Simulation summary

pyrochlore Lu<sub>2</sub>Ru<sub>2</sub>O<sub>7</sub>, bands: r2scan, kelvin: 600
functional: r²SCAN+DMFT on the frontier bands at 600 K, paramagnetic
E<sub>g</sub> from paramagnetic frontier-band DMFT: 1.2 eV
long-lived local moment along one axis from paramagnetic DMFT on the frontier bands: 2 μ_B

Zr4AlGe [I422], (112) surface
functional: r2SCAN
surface energy per unit area: 1.92 J m-2

FeSi-type OsSi [P2<sub>1</sub>3], (210) surface plane
functional: r2SCAN
surface energy per unit area: 2.53 J m-2

intermetallic CaPtSn [Pnma]
functional: r2SCAN
G: 32 GPa
elastic modulus: 85 GPa

O9 P2 Sr2 V1 [Cc]
functional: r²SCAN+U
volume: 12.1 Å³ per atom

SmCrB4 [Pbam]
functional: r2SCAN
remark: 4f moments left out
largest local moment: 1.77 μ_B
net magnetization: 0.00 T
modulus of the electron spin polarization P(E<sub>F</sub>): 0.00 %
energy advantage of parallel spin alignment over the best alternative arrangement: -247 meV per magnetic atom

rosiaite-type PbSb<sub>2</sub>O<sub>6</sub>
functional: r2SCAN
κ<sub>lat</sub> along the a axis at 300 K from the phonon Boltzmann equation in r2SCAN: 7.12 W/(m K)
κ<sub>L</sub> along b at 300 K (r2SCAN, phonon BTE): 7.12 W/(m K)
c-axis lattice thermal conductivity at 300 K from the Boltzmann transport equation with r2SCAN: 2.54 W/(m K)
phonon MFP at 50% of cumulative κ<sub>L</sub> at 300 K from the Boltzmann transport equation with r2SCAN: 10.7 nm
Tr(κ<sub>L</sub>)/3 of the isotopically pure material at 300 K (BTE, r2SCAN functional): 5.62 W/(m K)
four-phonon scattering fraction for heat-carrying modes at 300 K from the Boltzmann transport equation with r2SCAN: 13.1 %

hafnium zirconium carbide Hf<sub>2</sub>ZrC<sub>2</sub> [C2/m]
functional: r2SCAN
maximum phonon frequency ω<sub>max</sub> at the Gamma point (no NAC): 632 cm-1
lowest optical phonon frequency: 130 cm-1
rms vibrational wavenumber: 379 cm-1

scheelite-type SrMoO<sub>4</sub>
functional: DD-r²SCANH with spin-orbit coupling
calculated electronic band gap: 6.75 eV

intermetallic Sc<sub>6</sub>Ni<sub>2</sub>In [Immm], (101) surface plane, without spin polarization
functional: r2SCAN
surface energy per unit area: 1.45 J m-2

Cu1 F1 O3 Ta1 [P-1]
functional: r²SCAN+U
bulk modulus: 111 GPa

NaMnTiTe4 [Pm], (100) slab
functional: r2SCAN
surface energy per unit area: 0.25 J m-2

intermetallic La<sub>11</sub>Sn<sub>10</sub> [I4/mmm]
functional: r2SCAN
E<sub>f</sub>: -0.91 eV/atom

Sc5Se3 [Pnma]
functional: r2SCAN
magnetic moment: 0.00 μB/atom

YBi(AsO4)2 [I-4m2]
functional: DD-r²SCANH with spin-orbit coupling
DD-r2SCANH minimum direct gap minus fundamental gap: 0.07 eV

Ag1 Cd1 Cu1 Si1 Te4 [I-4]
functional: HSE06
calculated electronic band gap: 1.43 eV